{"formula": "Ba₂SrCaS₄", "sg": "P2/m", "xc": "PET-MAD-S 1.6+D3(BJ) (machine-learned potential)", "frequency of the lowest Γ-point optical mode (negative values denote imaginary frequencies) [1/cm]": 73.48}
{"formula": "Cs₅AgAs₂", "sg": "R3̄m", "xc": "WC", "remark": "without LO-TO splitting", "top zone-centre optical mode [1/cm]": 209}
{"formula": "Mo₂As₂P", "sg": "Imm2", "case": "Imm2 site ordering, fraction of unlike pairs = 30%", "xc": "r2SCAN meta-GGA", "cell volume per atom [A^3/atom]": 17.1}
{"formula": "IrAlO₄", "sg": "I4₁md", "case": "+1% uniaxial deformation along [110]", "xc": "MACE-MPA-0 (machine-learned potential)", "strain-induced change in total energy [meV atom⁻¹]": 0.327, "uniaxial stress (tension positive) [GPa]": 1.059}